DFT results

formula	case	functional	remark	alloy formation energy referenced to the corresponding PdTa$_2$S$_2$Se$_4$ and PtTa$_2$S$_2$Se$_4$ sheets [meV/atom]
PdPtTa$_4$S$_4$Se$_8$	2D form	hybrid DFT (HSE06)	doubtful: it includes the strain energy of another functional's geometry	-0.722